Task: estimate the PET-MAD-S 1.6 (machine-learned potential) result for WMoGe<sub>2</sub>Si<sub>2</sub> (#12).
Answer: softest optical mode frequency at q = 0 (negative if unstable) 146.3 1/cm